Simulation summary

Nb8In(110) (space group I4/mmm), d_slab = 20.8 Å by r²SCAN+rVV10 => density of states within about 0.2 eV of the Fermi level 1.044 states/eV per atom
Sc4ZrRh5 (space group P4/mmm) by HSE06 => density of states within about 0.2 eV of the Fermi level 0.382 states/eV per atom
Cu2Al, film, in (001) orientation,, thickness ≈ 11 Å by r²SCAN => density of states within about 0.2 eV of the Fermi level 0.259 states/eV per atom
TiHfTaSe6 (space group Cm), sheet, 2 layers by rVV10 => density of states within about 0.2 eV of the Fermi level 0.449 states/eV per atom
Nb4VGa3(101) (space group I4/mcm), d_slab = 11.1 Å by r²SCAN+SOC => density of states within about 0.2 eV of the Fermi level 0.824 states/eV per atom
RuPdGa2(110) (space group P4/mmm), d_slab = 10.8 Å by mBEEF (remark: doubtful) => density of states within about 0.2 eV of the Fermi level 0.417 states/eV per atom
VNiGa(10-10) (space group P63/mmc), d_slab = 10.7 Å by PBEsol => density of states within about 0.2 eV of the Fermi level 0.941 states/eV per atom
Sc3Zn4Si2(10-10) (space group P-62m), d_slab = 22.2 Å by LDA => density of states within about 0.2 eV of the Fermi level 0.382 states/eV per atom
C14 TaV2(10-10), d_slab = 13.1 Å by BEEF-vdW => density of states within about 0.2 eV of the Fermi level 1.054 states/eV per atom
NbRhPt3(001) (space group Cmcm), d_slab = 3.9 Å by r²SCAN => density of states within about 0.2 eV of the Fermi level 0.863 states/eV per atom
Au4Cu2Zn3 (space group C2/m) by r²SCAN+SOC => density of states within about 0.2 eV of the Fermi level 0.271 states/eV per atom
ZrPtSi(10-10) (space group P63mc), d_slab = 14.6 Å by MVS => density of states within about 0.2 eV of the Fermi level 0.409 states/eV per atom
CrB-type YGe(100), d_slab = 10.6 Å by PBEsol+D3(BJ) => density of states within about 0.2 eV of the Fermi level 0.731 states/eV per atom
PdCu2Al(110) (space group F-43m), d_slab = 4.2 Å by r²SCAN => density of states within about 0.2 eV of the Fermi level 0.359 states/eV per atom
AgZn2Ga(11-20) (space group R3m), d_slab = 7.3 Å by r²SCAN => density of states within about 0.2 eV of the Fermi level 0.304 states/eV per atom
Mg2CoSn(0001) (space group P63/mmc), d_slab = 8.6 Å by N12 => density of states within about 0.2 eV of the Fermi level 0.473 states/eV per atom
V8Cr(101) (space group I4/mmm), d_slab = 8.4 Å by LDA => density of states within about 0.2 eV of the Fermi level 1.479 states/eV per atom
TiAl3N4 (space group I4/mmm), (100) surface, 8.2 Å film by HSE03 => density of states within about 0.2 eV of the Fermi level 0.245 states/eV per atom
D03 Ta3W(110) (space group Fm-3m), d_slab = 9.2 Å by HSE12 => density of states within about 0.2 eV of the Fermi level 0.754 states/eV per atom
CoNi2Ga6(10-10) (space group P-3m1), d_slab = 6.9 Å by r²SCAN (remark: doubtful) => density of states within about 0.2 eV of the Fermi level 0.503 states/eV per atom
ZnInSn (space group F-43m) by PBEsol (remark: doubtful) => density of states within about 0.2 eV of the Fermi level 0.497 states/eV per atom, mean Fermi velocity 11.18 10⁵ m/s
Y3PtZn2 (space group P-3m1) by PBEsol => density of states within about 0.2 eV of the Fermi level 0.602 states/eV per atom, shear modulus (Hill average) 38.35 GPa, Young's modulus (Hill average) 99.98 GPa, elastic constant C11 141.6 GPa, elastic constant C12 63.21 GPa, elastic constant C13 52.60 GPa
CrCo5, (100) film, about 7 Å thick ({110} on the underlying cubic axes) by BEEF-vdW (remark: doubtful) => density of states within about 0.2 eV of the Fermi level 1.330 states/eV per atom, spin polarisation near the Fermi level -49.73 %, largest spin moment on one atom 1.576 μB
Y4RhNi(001) (space group C2/c), d_slab = 10.1 Å by HSE06 => density of states within about 0.2 eV of the Fermi level 0.664 states/eV per atom